Computed values

When MnVO2 (No. 166) is calculated with r2SCAN+U, the maximum on-site magnetic moment is 4.21 μ_B, the Js is 0.00 T and the magnetic energy difference ΔE = E_other − EFM (lowest-energy other order) is -169 meV per magnetic atom.